Calculated properties

According to r2SCAN+rVV10//rev-vdW-DF2, COOH* on CO-precovered Rh(111), 6.0 CO nm⁻² (1.01 nm² cell) (remark: the same calculation in rev-vdW-DF2 missed its lab check on clean surfaces; the slab's lower magnetic state isn't used) has a formation energy relative to H₂O(g), CH₄(g) and H₂(g) of 1.12 eV and a weakening of adsorption relative to the clean surface (positive if weaker) of -0.08 eV.
According to r2SCAN meta-GGA, layered hexagonal GaN alloyed with Sc (41.7% of the cation sublattice), flat layers imposed (stress-free, one quasi-random Ga28Sc20N48 cell) (remark: the same calculation in HSE06 missed its lab check) has a computed bandgap energy (counting any defect levels) of 2.1 eV.
According to LAK on r2SCAN geometries, an O atom (neighbours Ga at 1.83 Å (which has 4 O), Ga at 1.84 Å (3 O), Ga at 1.92 Å (5 O); 2.9 Å from the defect) at an O vacancy (charge +1; the missing O was bonded to 3 Ga; nearest metals Ga at 1.7 Å, Ga at 2.1 Å, Ga at 2.4 Å, Ga at 3.2 Å and Ga at 3.4 Å) in Ga₂O₃ in the amorphous state (remark: a learned potential made the glass; this form is never the stable one in HSE06) has a s contribution to the local spin moment in the PAW sphere of 0.009 electrons and a p component of the local spin magnetization in the PAW sphere of 0.045 electrons.
At the r2SCAN+rVV10//rev-vdW-DF2 level, MoO₂(NH)Cl₂* decomposition to MoO₂(NH)Cl* + Cl* over Mo/N-terminated β-Mo₂N(001) (remark: the same calculation in rev-vdW-DF2 missed its lab check) shows an Ea from the adsorbed reactant of 0.12 eV.
According to rev-vdW-DF2//r2SCAN+rVV10, the reaction H(g) → H(surface) on bare Ni(100) following hydrogen adsorption, 16.7 × 10¹⁴ cm⁻² H added (0.96 nm² cell) (remark: r2SCAN+rVV10 missed its lab check; its electronic state is in doubt) has a cumulative average reaction energy up to this coverage, starting from zero of -2.96 eV.
According to transition-state theory on HSE06-D3(BJ)//r2SCAN+rVV10, isopropoxodimethylaluminium adsorbed on a full inhibitor layer of bis(dimethylamino)dimethylsilane (bound by SiMe2(NMe2)2 + H* → SiC4H12N* + C2H7N; 1.8 per nm²) on a-Al₂O₃ with a surface OH coverage of 7.2 per nm² (1.11 nm² cell) (remark: not checked against measurements; one patch of a glass that a learned potential made; the slab has a lower form; with estimated vibrations) has an Arrhenius activation energy Ea,des for desorption of the intact molecule, T = 250 °C of 1.91 eV, a base-10 logarithm of the rate constant for desorption of the intact molecule in s⁻¹ at 150 °C of -1.3, a base-10 logarithm of the rate constant for desorption of the intact molecule in s⁻¹ at 250 °C of 3.1 and a base-10 logarithm of the rate constant for desorption of the intact molecule in s⁻¹ at 350 °C of 6.0.
According to r2SCAN meta-GGA, an In atom (with a share of the trapped electrons; neighbours O at 2.17, 2.20, 2.34 and 2.45 Å; nearest metal Zn at 2.68 Å; 2.53 Å from the defect) at interstitial H (charge -1; as a hydroxyl; nearest metals Zn at 2.5 Å, Zn at 2.5 Å, In at 2.5 Å, Zn at 2.6 Å and Zn at 2.8 Å) in amorphous In-Zn-O with In:Zn = 1:2 (remark: such values missed their lab check, which had only other elements; a learned potential made the glass; metals trap two of the electrons, and in HSE06 such forms are almost never as stable as charge +1) has a ¹¹⁵In quadrupole coupling C_Q (eQV_zz/h) of -381 MHz and an EFG tensor asymmetry of 0.28.
According to LAK on r2SCAN geometries, an H on metal at interstitial H (charge -1) in amorphous In-Ga oxide (In:Ga = 1:5) (remark: such values missed their lab check, which had only other elements; a learned potential made the glass; some sites include a lasting rearrangement of the glass; most sites probably have a lower form) has an absolute ²H quadrupole coupling constant C_Q, averaged over 8 sites of 0.065 MHz, a min. absolute ²H QCC (C_Q, 8 sites) of 0.042 MHz, a highest absolute value of C_Q(²H) across 8 sites of 0.089 MHz and a SD (1σ) of abs(C_Q) for ²H over 8 sites of 0.017 MHz.
At the ωB97X-D3(BJ) level, gaseous HfI3⁺ (singlet, cation of: hafnium triiodide) shows a distance from the hafnium centre to a ligand iodine atom of 2.579 Å and an I–Hf–I angle of 112 °.
According to LC-ωPBE-D3(BJ)/SMD//B3LYP-D4, the aqueous oxidation of the Si-Si bond of Si(SiH3)2(OH)-SiH3 (a cluster model of silicon) by ClO⁻ (3 further explicit waters, etchant at 1 mol/L, multistep oxidation) (remark: this method missed its lab check) has a ΔGRC relative to isolated reactants (T = 25 °C) of 18.6 kJ/mol, a Gibbs free energy of the first transition state (Si-O bond formation) relative to the separated reactants at 25 °C of 45.8 kJ/mol, a Gibbs energy of the uncleaved intermediate referenced to infinitely separated reactants at 25 °C of 41.4 kJ/mol, a Gibbs energy of the second transition state relative to the separated reactants (Si-O forms, Si-Si breaks and O-Cl breaks, 25 °C) of 65.6 kJ/mol and a free energy of the product complex with respect to the isolated reactants at 25 °C of -466.7 kJ/mol.
According to RPBE//rev-vdW-DF2, ring-opening reaction of cyclo[C(CH)CH(O)CHCCCH]* to adsorbed CHCCHCCCHCHO over Ru(101̄1) has an Ea from the adsorbed reactant of 0.98 eV.
At the rev-vdW-DF2//r2SCAN+rVV10 level, Si(110), with one H on each top Si atom, after replacing 2.4 H per nm² by Br (1.25 nm² cell) (remark: r2SCAN+rVV10 missed its lab check on level shifts) shows a shift of the vacuum level from the unmodified surface, relative to the potential deep in the slab of 0.44 eV.
At the r2SCAN+rVV10 level, polar orthorhombic (Pca21) ZrO2 with Y on 6.25% of the cation sites, Sc on 6.25% of the cation sites and compensating vacancies on 3.12% of the O sites (stress-free, one quasi-random Zr28Y2Sc2O62 cell) (remark: a more distorted form of the stress-free polar phase is lower) shows a mean strain-clamped static permittivity, electronic plus ionic of 26.6, a static dielectric constant for E ∥ a (long axis), clamped cell of 21.3, an ε22^S (static) of 25.6 and an ε33^S (static, polar axis c) of 32.9.
At the r2SCAN on r2SCAN+rVV10 geometries level, a Cl atom (in Cl5W; bonded to W) of reacted WCl6 (split into Cl5W (on Ir) and Cl (on Ir)) on bare (111)-oriented iridium surface (coverage 0.98 per nm²) (remark: other products may be lower; a charge-transfer final state, so the main line may lie higher) shows a Bader charge of Cl with the core hole (hole charge included) of 0.03 e and a number of electrons gained by the adsorbate on core-hole formation from Bader analysis, which overestimates the charge transfer of 0.95.
At the rev-vdW-DF2 level, the reaction SiH2Cl2* → SiHCl2* + H* on Ni-terminated δ-Ni2Si(100) (axes b < a < c) (remark: it probably has a faster way to split) shows a Si-H bond length in the transition state (breaking bond) of 2.07 Å, a rigid-slab imaginary frequency at the first-order saddle point, given as a positive number of 454 cm⁻¹, a net Bader charge of the adsorbate at the transition state of -0.11 e and a zero-point energy correction to the forward activation energy of -0.05 eV.
At the r2SCAN with HSE06 band edges + a polaron self-interaction correction level, the point defect Fᵢ in bixbyite indium sesquioxide (space group Ia3̄, No. 206) (in the growth that favours it most, with chemical potentials relative to the elements of -2.84 eV for F) (remark: a lower state may be missing; not checked against measurements) shows an E_f(q = 0, EF = E_VBM) of 2.38 eV.
At the HSE06 on r2SCAN geometries level, an O atom (bonded to 2 Ga and 1 Zn; 3.12 Å from the defect) at an O vacancy holding one H (charge -1; as H on metal; the missing O was bonded to 1 Ga and 3 Zn; nearest metals Ga at 1.5 Å, Zn at 1.7 Å, Zn at 1.8 Å, Zn at 2.0 Å and Ga at 3.3 Å) in amorphous Ga-Zn-O with Ga:Zn = 1:1 (remark: such values missed their lab check; a learned potential made the glass; metals trap two of the electrons, and in HSE06 such forms are almost never as stable as charge +1) shows a nuclear quadrupole coupling constant C_Q of ¹⁷O of 6.27 MHz.
At the HSE06 ΔSCF on r2SCAN geometries level, the (C_Si + P_Si) complex in β-trisilicon tetranitride (space group P6₃/m, No. 176) (charge -3, atom: P with 3 N at 1.53 to 1.72 Å and 1 C at 1.79 Å, part of the defect) (remark: such values missed their lab check, which had only other elements) shows a P 2p BE shift referenced to the phosphorus-on-silicon defect with charge +1 of -3.77 eV.
At the unimolecular rate theory on r2SCAN-D4//PBE0-D3(BJ) level, gaseous H2O2 (10 Pa in 100 Pa of N2) (remark: the same calculation in ωB97M-V missed its lab check on main-group rates; faster routes may be missing) shows a log₁₀ k_uni,tot (s⁻¹), upper bound for one-step decomposition at T = 100 °C of -16.0, a log₁₀ k_uni,tot (s⁻¹), upper bound for one-step decomposition at T = 200 °C of -10.5, a log₁₀ k_uni,tot (s⁻¹), upper bound for one-step decomposition at T = 300 °C of -7.0, a log₁₀ k_uni,tot (s⁻¹), upper bound for one-step decomposition at T = 400 °C of -4.5 and a lower bound on the temperature at which the total one-step unimolecular decomposition rate reaches 0.01 s⁻¹ of 550 °C.
At the r2SCAN+rVV10 level, the reaction O-H* + Ru(EtCp)2 → O-Ru(EtCp)* + EtCpH (Ru(EtCp)2 = bis(ethylcyclopentadienyl)ruthenium) at a full inhibitor layer of bis(dimethylamino)dimethylsilane (bound by SiMe2(NMe2)2 + H* → SiC4H12N* + C2H7N; 0.7 per nm²) on methylated a-SiO₂ slab modeling SiOCH, bearing 2.8 Si-CH₃ groups and 1.4 OH groups per nm² (1.45 nm² cell) (remark: an unconfirmed saddle; one patch of a glass that a learned potential made; the slab may have a lower form) shows a Bader charge of the reacting O atom at the transition state of -1.45 e, a Bader charge of the reacting H atom at the transition state of 0.42 e, a Bader charge of the reacting Ru atom at the transition state of 0.81 e and a Bader charge of the reacting C atom at the transition state of -0.19 e.
According to HSE06-D3(BJ)//r2SCAN+rVV10 with a ωB97M-V cluster correction, the reaction Cl* + H* → HCl(g) (recombinative desorption) at neighbouring atoms of two dimers in one row (Ge-Cl and Ge-H) on otherwise H-covered Ge (001)-2×1 surface with −3.0% in-plane lattice strain (2.41 nm² cell) (remark: r2SCAN+rVV10 missed its lab check on barriers; a lower path may exist; the saddle may be that of another motion) has an activation energy Ea of 2.07 eV, an activation energy of the reverse reaction starting from the adsorbed products of 0.01 eV and an overall energy barrier including desorption (largest rise from any state to a later one) of 2.44 eV.
According to HSE06 on r2SCAN+rVV10 geometries, Pca2₁ ZrO₂ with Lu on 3.12% and Nb on 3.12% of the cation sites (stress-free, one quasi-random Zr30LuNbO64 cell, uniform polarization reversal with oxygen crossing the cation planes, through Pbcm) (remark: not checked against measurements) has a transition-state energy for polarization switching, relative to the initial polar state of 162.8 meV per formula unit.
According to PBE0-D3(BJ), the gas-phase reaction Hf(OiPr)4 + H2S → Hf(OiPr)3(SH) + iPrOH has a transition-state imaginary wavenumber (magnitude) of 764 cm⁻¹, a breaking S-H bond length in the transition state of 1.561 Å, a breaking Hf-O bond length in the transition state of 2.075 Å, an O-H distance of the forming bond at the TS of 1.288 Å and a Hf-S distance of the forming bond at the TS of 2.926 Å.
According to r2SCAN on r2SCAN+rVV10 geometries, a vacuum-separated ZrO₂ (111) slab containing 3 cation planes and constructed from the nonpolar orthorhombic structure (space group Pbcn) (indexed on a 5.0 × 5.6 × 5.2 Å cell, bare) (remark: not checked against measurements) has an energy of the parent bulk crystal relative to the bulk monoclinic (P21/c) phase of 125.9 meV per cation.
At the r2SCAN meta-GGA level, the tetragonal P42/nmc phase of ZrO₂ with 6.25% Si on cation sites, the dopants filling neighbouring cation planes one after another, planes normal to the polar phase's c axis (stress-free, Zr30Si2O64 cell) (remark: the same calculation in r2SCAN+rVV10 missed its lab check) shows an energy above the polar orthorhombic phase (Pca2_1) of -57.9 meV per formula unit.
At the r2SCAN meta-GGA level, layered hexagonal (held flat) GaN with Sc on 41.7% of the cation sites (clamped to the wurtzite phase's (0001) plane at +2% biaxial strain, one quasi-random Ga28Sc20N48 cell) (remark: not checked against measurements) shows an a-axis lattice parameter of 3.404 Å and a unit-cell parameter c of 4.678 Å.
According to HSE06 (partly with r2SCAN force constants) + T-matrix and Boltzmann transport, the point defect C_P in c-boron monophosphide (charge -1, no free-carrier scattering, 1e20 defects/cm³) (remark: the same calculation in r2SCAN missed its lab check on dopants that give free carriers; from a small supercell, whose images affect the defect strongly) has a thermal conductivity (lattice part, 200 K) of 693 W/(m K), a thermal conductivity (lattice part, 400 K) of 284 W/(m K) and a thermal conductivity (lattice part, 600 K) of 183 W/(m K).
According to r2SCAN meta-GGA, the I1 stacking fault on (0001) in indium(III) nitride (space group P6₃mc, No. 186) (with 10×10²⁰ free electrons per cm³) (remark: not checked against measurements) has a fault energy per unit area of 35.2 mJ/m².
At the TASK level, an N vacancy near the SiO₂/Si₃N₄ interface (3.1 Å into the amorphous Si3N4 from interface 1, at a site bonded to 3 Si) (remark: one site in one model; a metastable level in HSE06; the glass itself may hold the carrier; the same calculation in HSE06 missed its lab check) shows a trap energy ET − EV for the +3/+2 transition, with respect to the a-Si₃N₄ valence band of 0.05 eV.
At the transition-state theory on HSE06-D3(BJ)//r2SCAN+rVV10 level, the reaction MoF6 → MoF5* + F* on OH-terminated a-WO₃ (4.1 OH/nm²) as a model for tungsten native oxide (1.46 nm² cell, gas at 10 Pa) (remark: r2SCAN+rVV10 missed its lab check on sticking probabilities; from a constrained structure, not a true saddle; one patch of a glass that a learned potential made; the product can fall back, so it assumes a further step that takes 1 s; with estimated vibrations) shows a lg(r_net / s⁻¹) per site, competing pathways excluded, T = 150 °C of -4.2, a lg(r_net / s⁻¹) per site, competing pathways excluded, T = 250 °C of -5.8, a lg(r_net / s⁻¹) per site, competing pathways excluded, T = 350 °C of -7.0 and a lg(r_net / s⁻¹) per site, competing pathways excluded, T = 450 °C of -7.7.
According to r2SCAN meta-GGA, the bcc Mo Σ3(111)[11̄0] symmetric tilt grain boundary with interstitial N (one N atom per 0.17 nm² of boundary, pulled along its normal at 0 K with the lateral lattice held, 30-site bicrystal 4.5 Å across at its narrowest with boundaries 14 Å apart) (remark: not checked against measurements; the boundary with N gave way in part first, so it may depend much on the loading steps) has an ideal tensile strength change Δσ_max/σ_max(clean GB) of -12.5 %.
According to HSE06 (partly with r2SCAN force constants) + T-matrix and Boltzmann transport, the point defect S_C in 4H-carborundum (space group P6₃mc, No. 186) (4H polytype, hexagonal (h) C site, charge +2, no free-carrier scattering, 1e20 defects/cm³, averaged over directions) (remark: the same calculation in r2SCAN missed its lab check on dopants that give free carriers; the defect's scattering is probably a little low) has a thermal conductivity (lattice part, 200 K) of 570 W/(m K), a thermal conductivity (lattice part, 400 K) of 207 W/(m K) and a thermal conductivity (lattice part, 600 K) of 131 W/(m K).